Compound  Symmetry  Method  Result
HfTi2PdN  P4/mmm  DFT-r2SCAN  mean atoms-in-molecules (AIM) basin volume for Hf 13.6 Å3; mean atoms-in-molecules (AIM) basin volume for Ti 10.7 Å3; mean atoms-in-molecules (AIM) basin volume for Pd 27.0 Å3; mean atoms-in-molecules (AIM) basin volume for N 11.4 Å3
Ge1 Te2 Zr6  No. 189  DFT-r2SCAN  Fermi-level density of states g(E_F) in the presence of SOC 0.72 per eV per atom
K2ZnCr4O14·2H2O  No. 2  DFT-r2SCAN  second-order elastic constant C11 34.8 GPa; second-order elastic constant C12 27.4 GPa; second-order elastic constant C13 17.6 GPa; second-order elastic constant C22 46.6 GPa; second-order elastic constant C23 21.2 GPa; second-order elastic constant C33 37.9 GPa
Mn3 O24 P6 Sn1  No. 1  r2SCAN+U  Mn-projected spin moment magnitude from a calculation with spin-orbit coupling 2.53 μB